Simulation summary

At the r²SCAN+DMFT at 600 K with a fixed double counting level, Mn$_{2}$TaAl (Fm$\bar{3}$m, #225) (double counting: fixed, bands: r2scan, kelvin: 600) shows a percentage of magnetic-ion-derived states at the poorer edge of the DMFT gap E$_{g}$, reported as 0 if E$_{g}$ is zero or set by a wide band of 0.00 %.

According to r²SCAN, Fe3Ru3Ag (Cm) (remark: the magnetic order is undecided) has a maximum local magnetic moment of 2.99 μ_B, a net magnetization of 1.02 T, a magnitude of the spin polarisation of the Fermi-level density of states of 30 % and a ferromagnetic stabilization energy relative to the lowest competing magnetic order of 0.0 meV per magnetic atom.

According to r²SCAN, AuCd (P2$_{1}$3, #198) has an enthalpy of formation of -0.18 eV per atom. When AuCd (phase not stated) is measured, the formation enthalpy is -9.28 kcal/mol, or -0.201 eV/atom (298.15 K).

According to diffusion Monte Carlo on cohesion (with LDA's fixed nodes), beryllium arsenide (Be$_{3}$As$_{2}$) (Ia$\bar{3}$, #206) has a DMC cohesive energy of 3.28 eV per atom.

At the GGA-PBEsol level, Fe$_{3}$Zn (P6$_{3}$/mmc, #194) shows a maximum local magnetic moment of 1.86 μ_B, a net magnetization of 1.44 T, a magnitude of the spin polarisation of the Fermi-level density of states of 25 % and a ferromagnetic stabilization energy relative to the lowest competing magnetic order of 9 meV per magnetic atom.

According to r²SCAN, Ti7CrAl24 (P4/mmm) has a bulk modulus K of 110 GPa.

According to r²SCAN, CuIn$_{2}$AsS$_{2}$ (I$\bar{4}$m2, #119) has a calculated density of 5.07 g/cc, a decomposition energy (negative if stable) of 34 meV atom⁻¹ and an electronic density of states at the Fermi level N(E$_{F}$) of 0.00 per eV per atom.

At the r²SCAN+rVV10 level, Al2MoTe4 (R-3m) (remark: the magnetic order is undecided) shows a net magnetization of 0.00 μ_B/atom.

At the r²SCAN level, RbNdTa2O6 (Cm) shows an enthalpy of formation of -2.94 eV per atom.

At the r²SCAN level, TaV$_{2}$Al (Fm$\bar{3}$m, #225) shows a cell volume per atom of 15.4 Å³/atom.

According to r²SCAN, In$_{3}$Al$_{2}$N$_{5}$ (Pna2$_{1}$, #33) has an enthalpy of formation of -0.14 eV per atom.

According to r²SCAN, Zr$_{6}$Ta$_{2}$NbC$_{2}$N$_{7}$ (P6$_{3}$mc, #186) has an enthalpy of formation of -1.57 eV per atom.

At the r²SCAN+rVV10 level, HfNiAs2 (Pnnm) shows a calculated density of 9.08 g/cc, a decomposition energy (negative if stable) of 47 meV atom⁻¹, an atomisation energy per atom of 5.15 eV per atom and an electronic density of states at the Fermi level N(E$_{F}$) of 0.36 per eV per atom.

At the r²SCAN+rVV10 level, Sc$_{2}$S$_{5}$ (P$\bar{1}$, #2) shows an enthalpy of formation of -1.54 eV per atom.

According to r²SCAN, InRhTiO$_{5}$ (P2$_{1}$/c, #14) has a calculated density of 6.43 g/cc, a decomposition energy (negative if stable) of 25 meV atom⁻¹ and an atomisation energy per atom of 5.42 eV per atom.

At the G0W0 with the Bethe-Salpeter equation (from r²SCAN) level, Tl2Ge2S5 (C2/c) shows a calculated optical gap E$_{opt}$ from G_0W_0 plus the Bethe-Salpeter equation of 3.24 eV, a lowest direct exciton energy (G0W0+BSE) of 3.27 eV and a calculated exciton binding energy E$_{b}$ accounted for in the optical band gap of 0.26 eV. In experiments on Tl2Ge2S5 (phase not stated), the band gap is 2.6 eV.